Calculated properties

Crystal	Symmetry	Case	Theory	Result
CaMg	Pnma	-	DFT-PBEsol	density of states within about 0.2 eV of the Fermi level 0.718 states/eV per atom
MnZnF$_{4}$	P2$_{1}$2$_{1}$2	-	r2SCANh	net moment 0.83 μB/atom
ordered SbGaSe$_{1.5}$Te$_{1.5}$	P2/m	under +3.6% shear between [010] and [100]	r2SCAN+D3(BJ)	density of states within about 0.2 eV of the Fermi level 0.329 states/eV per atom; energy relative to the unstrained cell 3.218 meV/atom; shear stress 1.034 GPa
MoRu$_{2}$Co	Cmcm	-	MACE-MPA-0 (machine-learned potential)	lowest optical phonon at the zone centre (negative if imaginary) 92.59 cm⁻¹
C$_{2}$As$_{2}$F$_{12}$N$_{2}$Te$_{4}$	P2$_{1}$/c	pressure: 8 GPa	r2SCAN+D3(BJ)	mean electron mass 0.67 m_e
Sr$_{4}$Zr$_{3}$O$_{10}$	I4/mmm	-	DFT-r2SCAN	calculated smallest direct gap 4.022 eV
Ba$_{3}$SrAu$_{2}$O	Cmmm	-	DFT-r2SCAN	density of states within about 0.4 eV of the Fermi level 0.688 states/eV per atom
Ti$_{2}$CrZn	P4/mmm	-	MACE-MPA-0 (machine-learned potential)	energy of formation -0.13 eV/atom